Computed values

At the r2SCAN level, Li2Ce2O2TeSe (P4mm, tetragonal) shows a magnetisation μ_0M of 0.15 T.
At the r2SCAN+rVV10 level, K2TbDyS4 (P2/m, monoclinic) shows an electron effective mass for density of states calculations of 1.3 m_0, an effective density of states at the conduction band edge at 300 K of 3.6e+19 cm⁻³, a gap to the next-higher conduction band of 0.00 eV, an effective mass of a hole (m*_h) of 0.84 m_0, a valence-band density-of-states effective mass of 1.6 m_0 and a N_v at 300 K of 5.3e+19 cm⁻³.
At the r2SCAN level, Zr3Fe8Al (R3m, rhombohedral) shows a product of resistivity and electron mean free path along the least favourable axis of 26.2 ×10⁻¹⁶ Ω m² and a spin polarization of the current of 29 %.
According to r2SCAN, La2Rh2In3 (C2/m, monoclinic) has a K_0 of 82 GPa.
According to r2SCAN, Y2TiPd3Ga4 (P-4m2, tetragonal) has an imaginary dielectric function ε_2 (interband only) at 0.5 eV of 56, an imaginary dielectric function ε_2 (interband only) at 0.75 eV of 43, an imaginary dielectric function ε_2 (interband only) at 1 eV of 40, an imaginary dielectric function ε_2 (interband only) at 1.25 eV of 44, an imaginary dielectric function ε_2 (interband only) at 1.5 eV of 25 and an imaginary dielectric function ε_2 (interband only) at 2 eV of 15.
According to r2SCAN+rVV10, La8SbAs3Te4 (R-3m) has a nearest-neighbour La–As distance of 3.06 Å, a nearest-neighbour La–Sb distance of 3.16 Å and a nearest-neighbour La–Te distance of 3.22 Å.
According to r2SCAN+rVV10, C10H14N2O6S2 (P21/c) has a hole eff. mass (c direction) of 2.2 m_0 and a m_h* (∥ b) of 2.3 m_0.
At the r2SCAN+U shifted to the HSE06 gap level, WO2 (Fm-3m, cubic) shows a zero-frequency electronic refractive index of 2.44, a high-frequency dielectric constant of 5.98, a refractive index at 589 nm of 2.52, a direct absorption edge (α = 1 μm⁻¹) of 3.83 eV, a calculated offset of the absorption onset above the band gap of 1.54 eV and a direct absorption edge (α = 10 μm⁻¹) of 4.09 eV.
At the r2SCAN+rVV10 level, NdGdH2Cl4 (P-6m2, hexagonal) shows a splitting between the top valence band and the next same-spin band of 0.24 eV.
According to r2SCAN, ScZnGa (P63/mmc, hexagonal) has a hyperbolic spectral bandwidth Δ(ħω) of 0.00 eV and an average interband ε₂ between 800 and 2500 nm of 25.
According to r2SCAN+rVV10, C19H14IN (P-1, triclinic) has a mean atoms-in-molecules (AIM) basin volume for C of 10.8 Å^3, a mean atoms-in-molecules (AIM) basin volume for H of 6.8 Å^3, a mean atoms-in-molecules (AIM) basin volume for N of 11.8 Å^3 and a mean atoms-in-molecules (AIM) basin volume for I of 43.0 Å^3.
According to r2SCAN, MgNiRh4In2 (P4/mmm, tetragonal) has an absolute value of eQV_zz/h at the nickel nucleus of 8.09 MHz, a highest zero-field quadrupole resonance frequency of the Ni nuclei of 4.04 MHz, a V_zz at the Rh nucleus of 1.24 ×10²¹ V/m² and a Rh quadrupolar asymmetry parameter η_Q of 0.60.
According to r2SCAN, BaS3O9 (P21, monoclinic) has a Ba 5p PDOS per atom integrated over occupied states of 6.0, an occupied Ba 5p band centre relative to the VBM of -10.20 eV, a S 3p PDOS per atom integrated over occupied states of 1.6, an occupied S 3p band centre relative to the VBM of -5.48 eV, an O 2p PDOS per atom integrated over occupied states of 4.8 and an occupied O 2p band centre relative to the VBM of -2.85 eV.
According to r2SCAN, HfPdAs (P-62m, hexagonal) has a partial DOS of Hf 5d states at E_F per eV and Hf atom of 1.13, a partial DOS of Pd 4d states at E_F per eV and Pd atom of 0.24, a partial DOS of As 4s states at E_F per eV and As atom of 0.031 and a partial DOS of As 4p states at E_F per eV and As atom of 0.074.
According to r2SCAN, LaRh2Sn2 (P4/nmm, tetragonal) has an average Bader charge of La of 1.61 e, an average Bader charge of Rh of -1.01 e and an average Bader charge of Sn of 0.20 e.
According to r2SCAN, SrIr4In2Ge4 (I-42m, tetragonal) has a K_0 of 145 GPa.
According to r2SCAN, Hf6RhAl2 (P-62m, hexagonal) has an average interband ε₂ between 800 and 2500 nm of 28.
At the r2SCAN level, Gd2Si2O7 (P21/c, monoclinic) shows a mean atoms-in-molecules (AIM) basin volume for Gd of 14.2 Å^3, a mean atoms-in-molecules (AIM) basin volume for Si of 2.7 Å^3 and a mean atoms-in-molecules (AIM) basin volume for O of 13.8 Å^3.
According to r2SCAN, Sc2Pd5Ge (Pbam) has a CIE 1976 lightness of 77, a colour parameter a* of -1, a b* (CIELAB color) of 0.00 and a CIELAB chroma C* of 1.
According to r2SCAN+rVV10, GeI3Br4 (Amm2, orthorhombic) has a partial DOS of Ge 4s states at E_F per eV and Ge atom of 0.001, a partial DOS of Ge 4p states at E_F per eV and Ge atom of 0.00, a partial DOS of I 5p states at E_F per eV and I atom of 0.16 and a partial DOS of Br 4p states at E_F per eV and Br atom of 0.001.
According to r2SCAN, Sc4InGeC2 (P-6m2, hexagonal) has a spectral reflectance R(λ) at 450 nm of 41 %, a spectral reflectance R(λ) at 550 nm of 51 %, a spectral reflectance R(λ) at 633 nm of 57 % and a spectral reflectance R(λ) at 650 nm of 58 %.
According to r2SCAN, La4RhCu3 (Pmm2) has a second-order elastic constant C11 of 73.5 GPa, a second-order elastic constant C12 of 43.1 GPa, a second-order elastic constant C13 of 49.5 GPa, a second-order elastic constant C22 of 75.1 GPa, a second-order elastic constant C23 of 52.0 GPa and a second-order elastic constant C33 of 70.1 GPa.
At the r2SCAN level, WPdPt6 (P4/mmm) shows a D(E_F) with spin-orbit interaction of 0.75 per eV per atom.
At the r2SCAN+U level, ZnCrSnF6 (Cc, monoclinic) shows a paramagnetic Curie–Weiss temperature of 0.45 K.